{"formula": "Mg6Ga10Al", "sg": "P-31m", "xc": "r2SCAN", "real part of the dielectric function at 633 nm": -38, "dielectric loss factor ε″ at 633 nm wavelength": 25}
{"formula": "Cs2MgBr4", "sg": "I4/mmm", "xc": "r²SCAN+rVV10", "minimum magnesium–bromine bond distance d_min [Å]": 2.67, "minimum cesium–bromine bond distance d_min [Å]": 3.59}
{"formula": "In2GaPuBr6", "sg": "R3", "xc": "r²SCAN+rVV10", "on-site magnetic moment m_Pu [Bohr magnetons]": 4.80}
{"formula": "IrGaAl", "sg": "Pnma", "xc": "r2SCAN", "L* (CIELAB colour)": 71, "a* value": -1, "CIE b*": 1, "C*": 2}
{"formula": "FeScO3", "sg": "P63/mmc", "xc": "r²SCAN+U", "net magnetization [μB/atom]": 0.00}
{"formula": "C17H17N3O3", "sg": "P-1", "xc": "r²SCAN+rVV10", "average Bader volume of C [Å^3]": 9.0, "average Bader volume of H [Å^3]": 6.2, "average Bader volume of O [Å^3]": 15.5, "average Bader volume of N [Å^3]": 14.8}
{"formula": "ScZr2Zn6", "sg": "P6/mmm", "xc": "r2SCAN", "modulus of rigidity (G) [GPa]": 69.7, "Young modulus [GPa]": 171, "Poisson's ratio": 0.23, "volumetric mass density [g/cc]": 6.71, "B [GPa]": 104, "A^U": 0.24}
{"formula": "CaPd2In2", "sg": "P21/m", "xc": "r2SCAN", "ε_2^inter(0.5 eV)": 60, "ε_2^inter(0.75 eV)": 35, "ε_2^inter(1 eV)": 21, "ε_2^inter(1.25 eV)": 20, "ε_2^inter(1.5 eV)": 18, "ε_2^inter(2 eV)": 12}
{"formula": "Cr3Si-type Mo3Pt", "xc": "r2SCAN", "density of states at the Fermi level [per eV per atom]": 0.94}
{"formula": "AgTi2Se4", "sg": "P2/m", "xc": "r2SCAN", "average Bader volume of Ag [Å^3]": 18.9, "average Bader volume of Ti [Å^3]": 10.0, "average Bader volume of Se [Å^3]": 28.6}
{"formula": "BaBe2Ge2O7", "sg": "Pmn21", "xc": "r2SCAN", "ΔE_hull [meV per atom]": 0.0, "cohesive energy (E_coh) [eV atom⁻¹]": 5.64, "volumetric mass density [g/cc]": 4.82}
{"formula": "Li4Mn3O7", "sg": "P-1", "xc": "r²SCAN+U", "m_e* [m0]": 2.10}
{"formula": "langasite-type Sr3Fe3SbSi2O14", "xc": "r²SCAN+U", "effective electron mass in the c direction [m0]": 3.0}
{"formula": "Y2ScAu6", "sg": "C2/m", "xc": "r2SCAN", "reflectivity at 450 nm [%]": 42, "reflectivity at 550 nm [%]": 48, "reflectivity at 633 nm [%]": 51, "reflectivity at 650 nm [%]": 51}
{"formula": "CaYMn4Ge4", "sg": "P4/mmm", "xc": "r2SCAN", "incompressibility [GPa]": 74}
{"formula": "Na2PuSnTe4", "sg": "P2/m", "xc": "r²SCAN+rVV10", "net magnetization [μB/atom]": 0.01}
{"formula": "SrZrRh2", "sg": "P4/mmm", "xc": "r2SCAN", "density of states at the Fermi level [per eV per atom]": 0.33}
{"formula": "Hf2GaC", "sg": "R3m", "xc": "r2SCAN", "avg. Im ε_inter for λ from 800 to 2500 nm": 26}
{"formula": "Ba2GeTeSe5", "sg": "Cmc21", "xc": "r²SCAN+rVV10", "Ba-5d N(E_F) per eV per Ba atom": 0.030, "Ge-4s N(E_F) per eV per Ge atom": 0.097, "Ge-4p N(E_F) per eV per Ge atom": 0.099, "Te-5s N(E_F) per eV per Te atom": 0.007, "Te-5p N(E_F) per eV per Te atom": 0.27, "Se-4p N(E_F) per eV per Se atom": 0.087}
{"formula": "C12H19NO4", "sg": "P21", "xc": "r²SCAN+rVV10", "enthalpy of formation [eV atom⁻¹]": -0.33}
{"formula": "NaNpCl4", "sg": "Imma", "xc": "r²SCAN+rVV10", "volume per atom [Å^3/atom]": 30.7}
{"formula": "RbZn3F9", "sg": "P6/mmm", "xc": "r2SCAN", "ħω_p (intraband, unscreened) [eV]": 2.62, "smallest principal Drude plasma energy ħω_p [eV]": 2.33, "lowest plasmon energy [eV]": 2.72, "transparency bandwidth above the plasmon resonance [eV]": 8.30, "plasmonic quality factor −ε_1/ε_2 at 633 nm": 0.27, "solar absorptance of an opaque sample [%]": 48}
{"formula": "Zr6FeSb2", "sg": "P-62m", "xc": "r²SCAN with spin–orbit coupling", "MAE/V [MJ/m³]": 0.048, "magnetocrystalline energy [meV per magnetic atom]": 0.059}
{"formula": "BaSrAgAu", "sg": "Amm2", "xc": "r2SCAN", "avg. Bader charge (Ba) [e]": 1.15, "avg. Bader charge (Sr) [e]": 1.32, "avg. Bader charge (Ag) [e]": -1.04, "avg. Bader charge (Au) [e]": -1.43}
{"formula": "Co6GaB2", "sg": "Immm", "xc": "r2SCAN", "2p-projected electron count per B site in the occupied bands": 2.8, "occupied B 2p band center relative to the Fermi level [eV]": -5.30}
{"formula": "cadmium diphosphide", "sg": "I4122", "xc": "HSE06", "calculated band-gap energy [eV]": 1.37, "experimental value": "CdP2 (phase not stated): band gap 2.02 eV"}
{"formula": "C3H9N9O", "sg": "P21", "xc": "r²SCAN+rVV10", "average Bader volume of C [Å^3]": 4.5, "average Bader volume of H [Å^3]": 2.8, "average Bader volume of O [Å^3]": 16.6, "average Bader volume of N [Å^3]": 14.4}
{"formula": "In3I2Cl", "sg": "I4/mmm", "xc": "r²SCAN+rVV10", "m_e* [m0]": 0.43}
{"formula": "Pd5Si", "sg": "C2/m", "xc": "r2SCAN", "enthalpy of formation [eV atom⁻¹]": -0.41}
{"formula": "β-LiAl", "sg": "Fd-3m", "xc": "r2SCAN", "real part of the dielectric function at 633 nm": 10, "dielectric loss factor ε″ at 633 nm wavelength": 46}
{"formula": "Pd2TiIn", "sg": "Fm-3m", "xc": "r2SCAN", "real part of the dielectric function at 633 nm": 5.9, "dielectric loss factor ε″ at 633 nm wavelength": 16}
{"formula": "Sr8AsP3Cl4", "sg": "R-3m", "xc": "r²SCAN with spin–orbit coupling", "magnitude of the valence-band spin splitting [meV]": 0.00, "linear-in-k valence-band spin-splitting parameter [eV Å]": 0.00, "conduction-band spin splitting [meV]": 0.00, "CB spin-splitting coefficient α [eV Å]": 0.00}